At the HSE06 (partly with r2SCAN force constants) + T-matrix and Boltzmann transport level, hydrogen substituting for nitrogen in wurtzite AlN (charge state -1, 1 unpaired electron, off-center H, resembling a vacancy-interstitial pair, phonon-carrier scattering neglected, defect concentration 1×10²⁰ cm⁻³, 300 K, RTA) (remark: the same calculation in r2SCAN missed its lab check on dopants that give free carriers; the defect's scattering is probably a little low; leaves out scattering by the defect's spin or reorientation; the change in the bonds probably reaches beyond the atoms calculated; from a small supercell, whose images affect the defect strongly; rough, as a distortion around the defect is nearly unstable) shows a phonon frequency (below which 50% of the heat is carried) of 5.4 THz and a phonon mean free path (below which 50% of the heat is carried) of 65 nm.
According to HSE06 (partly with r2SCAN force constants) + T-matrix and Boltzmann transport, Pt on C's site in 4H-SiC [P63mc] (4H polytype, quasi-cubic (k) C site, neutral, 1e20 defects/cm³, 300 K, relaxation-time approximation) (remark: the same calculation in r2SCAN missed its lab check; from a small supercell, whose images affect the defect strongly) has a phonon frequency (below which 50% of the heat is carried) of 5.3 THz and a phonon mean free path (below which 50% of the heat is carried) of 91 nm.
According to HSE06 (partly with r2SCAN force constants) + T-matrix and Boltzmann transport, zirconium substituting for gallium in ZnInGaO4 [R3m, rhombohedral] (ordered host, 1×10²⁰ defects per cm³ in charge state +1, at 300 K, within the RTA, excluding free-carrier scattering) (remark: the same calculation in r2SCAN missed its lab check on dopants that give free carriers; the defect's scattering is probably a little low; the real, disordered material conducts heat much less well) has a phonon frequency (below which 50% of the heat is carried) of 1.8 THz and a phonon mean free path (below which 50% of the heat is carried) of 180 nm.
At the PBEsol (partly with r2SCAN force constants) + T-matrix and Boltzmann transport level, carbon substituting for boron in cubic BAs (defect charge +1, conc. 1E20 cm-3, temp. 300 K, relaxation-time approx., w/o free-carrier scattering) (remark: the same calculation in r2SCAN missed its lab check on dopants that give free carriers) shows a phonon frequency (below which 50% of the heat is carried) of 5.0 THz and a phonon mean free path (below which 50% of the heat is carried) of 500 nm.
At the HSE06 (partly with r2SCAN force constants) + T-matrix and Boltzmann transport level, In on Hf's site in monoclinic HfO2 [P21/c] (charge -1, no free-carrier scattering, 1e20 defects/cm³, 300 K, relaxation-time approximation) (remark: the same calculation in r2SCAN missed its lab check on dopants that give free carriers; the defect's scattering is probably a little low; the host's anharmonic force constants fit less well than usual) shows a phonon frequency (below which 50% of the heat is carried) of 2.3 THz and a phonon mean free path (below which 50% of the heat is carried) of 41 nm.
At the r2SCAN + T-matrix and Boltzmann transport level, interstitial nitrogen in alpha-Al2O3 (defect charge -3, conc. 1E20 cm-3, temp. 300 K, relaxation-time approx., w/o free-carrier scattering) (remark: this method missed its lab check on dopants that give free carriers; the defect's scattering is probably a little low) shows a phonon frequency (below which 50% of the heat is carried) of 3.8 THz and a phonon mean free path (below which 50% of the heat is carried) of 74 nm.
At the PBEsol (partly with r2SCAN force constants) + T-matrix and Boltzmann transport level, substitutional sulfur in diamond cubic Si [Fd-3m, cubic] (defect charge +2, conc. 1E20 cm-3, temp. 300 K, relaxation-time approx., w/o free-carrier scattering) (remark: the same calculation in r2SCAN missed its lab check on dopants that give free carriers; from a small supercell, whose images affect the defect strongly) shows a phonon frequency (below which 50% of the heat is carried) of 1.9 THz and a phonon mean free path (below which 50% of the heat is carried) of 940 nm.
At the PBEsol (partly with r2SCAN force constants) + T-matrix and Boltzmann transport level, arsenic substituting for boron in zinc-blende BP (charge state 0, defect concentration 1×10²⁰ cm⁻³, T = 300 K, within the RTA) (remark: the same calculation in r2SCAN missed its lab check; rough, as its electronic state depends on the k-points) shows a phonon frequency (below which 50% of the heat is carried) of 4.8 THz and a phonon mean free path (below which 50% of the heat is carried) of 120 nm.
According to HSE06 (partly with r2SCAN force constants) + T-matrix and Boltzmann transport, hafnium substituting for gallium in alpha-Ga2O3 [R-3c, rhombohedral] (defect charge +1, conc. 1E20 cm-3, temp. 300 K, relaxation-time approx., w/o free-carrier scattering) (remark: the same calculation in r2SCAN missed its lab check on dopants that give free carriers; the defect's scattering is probably a little low) has a phonon frequency (below which 50% of the heat is carried) of 2.4 THz and a phonon mean free path (below which 50% of the heat is carried) of 51 nm.
At the PBEsol (partly with r2SCAN force constants) + T-matrix and Boltzmann transport level, C on O's site in bixbyite In2O3 [Ia-3] (charge -1, 1 unpaired electron, no free-carrier scattering, 1e20 defects/cm³, 300 K, relaxation-time approximation) (remark: the same calculation in r2SCAN missed its lab check on dopants that give free carriers; the defect's scattering is probably a little low; leaves out scattering by the defect's spin or reorientation; the change in the bonds probably reaches beyond the atoms calculated) shows a phonon frequency (below which 50% of the heat is carried) of 1.4 THz and a phonon mean free path (below which 50% of the heat is carried) of 120 nm.
At the HSE06 (partly with r2SCAN force constants) + T-matrix and Boltzmann transport level, carbon substituting for zirconium in m-ZrO2 (uncharged, C shifted off its lattice site, akin to an interstitial next to a vacancy, 1E20 defects per cm³, temperature 300 K, relaxation-time approx.) (remark: the same calculation in r2SCAN missed its lab check; the host's anharmonic force constants fit less well than usual) shows a phonon frequency (below which 50% of the heat is carried) of 2.5 THz and a phonon mean free path (below which 50% of the heat is carried) of 26 nm.
At the PBEsol (partly with r2SCAN force constants) + T-matrix and Boltzmann transport level, interstitial lithium in diamond (C) (defect charge +1, conc. 1E20 cm-3, temp. 300 K, relaxation-time approx., w/o free-carrier scattering) (remark: the same calculation in r2SCAN missed its lab check on dopants that give free carriers; from a small supercell, whose images affect the defect strongly) shows a phonon frequency (below which 50% of the heat is carried) of 9.1 THz and a phonon mean free path (below which 50% of the heat is carried) of 870 nm.
According to r2SCAN + T-matrix and Boltzmann transport, antimony substituting for arsenic in zinc-blende GaAs (charge state 0, defect concentration 1×10²⁰ cm⁻³, T = 300 K, within the RTA) (remark: this method missed its lab check) has a phonon frequency (below which 50% of the heat is carried) of 1.7 THz and a phonon mean free path (below which 50% of the heat is carried) of 180 nm.
At the PBEsol (partly with r2SCAN force constants) + T-matrix and Boltzmann transport level, gallium substituting for aluminum in zinc-blende AlP [F-43m, cubic] (charge state 0, defect concentration 1×10²⁰ cm⁻³, T = 300 K, within the RTA) (remark: the same calculation in r2SCAN missed its lab check) shows a phonon frequency (below which 50% of the heat is carried) of 2.2 THz and a phonon mean free path (below which 50% of the heat is carried) of 230 nm.
At the HSE06 (partly with r2SCAN force constants) + T-matrix and Boltzmann transport level, F on As's site in zinc-blende InAs [F-43m] (neutral, F relaxed off the site, like an interstitial beside a vacancy, 1e20 defects/cm³, 300 K, relaxation-time approximation) (remark: the same calculation in r2SCAN missed its lab check; rough, as a distortion around the defect is nearly unstable) shows a phonon frequency (below which 50% of the heat is carried) of 0.75 THz and a phonon mean free path (below which 50% of the heat is carried) of 380 nm.
According to r2SCAN + T-matrix and Boltzmann transport, nitrogen vacancies in wurtzite InN (defect charge +3, conc. 1E20 cm-3, temp. 300 K, relaxation-time approx., w/o free-carrier scattering) (remark: this method missed its lab check on dopants that give free carriers; the defect's scattering is probably a little low; a lower structure may have been missed; this charge state may not be the stable one) has a phonon frequency (below which 50% of the heat is carried) of 1.5 THz and a phonon mean free path (below which 50% of the heat is carried) of 170 nm.
At the PBEsol (partly with r2SCAN force constants) + T-matrix and Boltzmann transport level, substitutional aluminum in α-Ge (defect charge -1, conc. 1E20 cm-3, temp. 300 K, relaxation-time approx., w/o free-carrier scattering) (remark: the same calculation in r2SCAN missed its lab check on dopants that give free carriers; the host's gap nearly or wholly closes in this functional) shows a phonon frequency (below which 50% of the heat is carried) of 1.2 THz and a phonon mean free path (below which 50% of the heat is carried) of 560 nm.
According to PBEsol (partly with r2SCAN force constants) + T-matrix and Boltzmann transport, chlorine substituting for nitrogen in BN [F-43m, cubic] (defect charge +2, conc. 1E20 cm-3, temp. 300 K, relaxation-time approx., w/o free-carrier scattering) (remark: the same calculation in r2SCAN missed its lab check on dopants that give free carriers; the defect's scattering is probably a little low; from a small supercell, whose images affect the defect strongly) has a phonon frequency (below which 50% of the heat is carried) of 6.9 THz and a phonon mean free path (below which 50% of the heat is carried) of 470 nm.
At the HSE06 (partly with r2SCAN force constants) + T-matrix and Boltzmann transport level, Nb on Ge's site in zinc-blende GeSi [F-43m] (ordered model, charge +1, Nb relaxed off the site, no free-carrier scattering, 1e20 defects/cm³, 300 K, relaxation-time approximation) (remark: the same calculation in r2SCAN missed its lab check on dopants that give free carriers; from a small supercell, whose images affect the defect strongly; the real, disordered material conducts heat much less well) shows a phonon frequency (below which 50% of the heat is carried) of 1.4 THz and a phonon mean free path (below which 50% of the heat is carried) of 1000 nm.
According to HSE06 (partly with r2SCAN force constants) + T-matrix and Boltzmann transport, iron substituting for gallium in wurtzite GaN (defect density 1e20 cm-3, +1 charge state, 4 unpaired spins, 300 K, BTE-RTA, electron-phonon scattering not included) (remark: the same calculation in r2SCAN missed its lab check on dopants that give free carriers; the defect's scattering is probably a little low; leaves out scattering by the defect's spin or reorientation; from a small supercell, whose images affect the defect strongly) has a phonon frequency (below which 50% of the heat is carried) of 2.5 THz and a phonon mean free path (below which 50% of the heat is carried) of 590 nm.
At the r2SCAN + T-matrix and Boltzmann transport level, arsenic substituting for oxygen in MgO [Fm-3m, cubic] (defect charge -1, conc. 1E20 cm-3, temp. 300 K, relaxation-time approx., w/o free-carrier scattering) (remark: this method missed its lab check on dopants that give free carriers; the defect's scattering is probably a little low) shows a phonon frequency (below which 50% of the heat is carried) of 5.3 THz and a phonon mean free path (below which 50% of the heat is carried) of 31 nm.
At the HSE06 (partly with r2SCAN force constants) + T-matrix and Boltzmann transport level, gold substituting for indium in zinc-blende InP [F-43m, cubic] (defect charge -2, conc. 1E20 cm-3, temp. 300 K, relaxation-time approx., w/o free-carrier scattering) (remark: the same calculation in r2SCAN missed its lab check on dopants that give free carriers; the defect's scattering is probably a little low) shows a phonon frequency (below which 50% of the heat is carried) of 1.2 THz and a phonon mean free path (below which 50% of the heat is carried) of 280 nm.
At the PBEsol (partly with r2SCAN force constants) + T-matrix and Boltzmann transport level, selenium substituting for oxygen in wurtzite ZnO [P63mc, hexagonal] (charge state 0, defect concentration 1×10²⁰ cm⁻³, T = 300 K, within the RTA) (remark: the same calculation in r2SCAN missed its lab check) shows a phonon frequency (below which 50% of the heat is carried) of 2.1 THz and a phonon mean free path (below which 50% of the heat is carried) of 72 nm.
According to PBEsol (partly with r2SCAN force constants) + T-matrix and Boltzmann transport, tin substituting for silicon in β-Si3N4 [P63/m, hexagonal] (RTA at 300 K, 1×10²⁰ cm⁻³ defects in the -2 charge state, Sn displaced on relaxation into an interstitial–vacancy-like pair, without phonon–carrier scattering) (remark: the same calculation in r2SCAN missed its lab check on dopants that give free carriers; the defect's scattering is probably a little low; this method makes the pure crystal's conductivity far too high) has a phonon frequency (below which 50% of the heat is carried) of 3.8 THz and a phonon mean free path (below which 50% of the heat is carried) of 76 nm.